First-principles data

rVV10 run on ZrTi₂S₃Se₃ (P3m1) finished: formation energy per atom = -1.30 eV atom⁻¹